Computed values

formula; symmetry; system; method; formation enthalpy [eV per atom]
Sn0.933Si0.067; Fd-3m; random substitutional alloy; r²SCAN; 0.0
Y1.5Sc0.5Si2O7; C2/m; random alloy; r²SCAN; -3.5
MgZnSn2As4; I-4; -; r2SCAN+rVV10; -0.3
HfCrP; Pnma; -; r²SCAN; -0.9